First-principles data

Task: estimate the optPBE-vdW result for Hf5Te4 in I4/m.
Answer: density of states within about 0.4 eV of the Fermi energy 0.601 states/eV per atom

Task: estimate the AM05 result for Te substituting for S (site 2 of 2) in HfZr3S6 in C2/m (1 in 18) (remark: doubtful: the cells may differ in a second way, such as a distortion that only some of them made, so their differences needn't come from the stated change).
Answer: density of states within about 0.4 eV of the Fermi energy 0.356 states/eV per atom

Q: What does r2SCAN give for N substituting for C in TiTa2C2 in C2/c (1 in 12)?
A: The density of states within about 0.4 eV of the Fermi energy is 0.474 states/eV per atom.

Task: estimate the PBEsol result for Sn substituting for Sb (site 3 of 3) in GaBPSb in Cm (1 in 6).
Answer: density of states within about 0.4 eV of the Fermi energy 0.102 states/eV per atom

Q: What does HSEsol give for a neutral Hf vacancy (next to 3 C and 3 N) in Hf6C3N2O in P-1 (36-atom host supercell)?
A: The density of states within about 0.4 eV of the Fermi energy is 0.175 states/eV per atom.

Q: What does r²SCAN+rVV10 give for a Mo-on-Cu substitution in orthorhombic Cu2GeSe3 (x_Mo = 25%)?
A: The density of states within about 0.4 eV of the Fermi energy is 0.308 states/eV per atom.

Task: estimate the PBEsol result for a neutral Si-on-Ti antisite defect in Ti2PdSi2 in P4/mbm (30-atom host supercell).
Answer: density of states within about 0.4 eV of the Fermi energy 0.605 states/eV per atom

Task: estimate the optB86b-vdW result for CuNb2Sb3 in P-4m2.
Answer: density of states within about 0.4 eV of the Fermi energy 0.600 states/eV per atom

Q: What does HSE06 give for Ir4Rh5 in I4/mmm?
A: The density of states within about 0.4 eV of the Fermi energy is 0.841 states/eV per atom.

Q: What does r2SCAN give for a Hf-on-Ti substitution (13-fold site) in Ti4Rh3Co in P4/mmm (1/16 substitution)?
A: The density of states within about 0.4 eV of the Fermi energy is 0.933 states/eV per atom, the spin polarization near E_F is 6.52 % and the largest on-site spin moment is 1.474 μ_B.

Q: What does r2SCAN give for a Zn-on-Al substitution (next to 10 Al) in LaMnAl11 in P-1 (1/22 substitution)?
A: The density of states within about 0.4 eV of the Fermi energy is 0.430 states/eV per atom.

Task: estimate the r2SCAN result for LaCe3In2Ge4 in Amm2.
Answer: density of states within about 0.4 eV of the Fermi energy 0.824 states/eV per atom, spin polarization near E_F 43.33 % and largest on-site spin moment 0.925 μ_B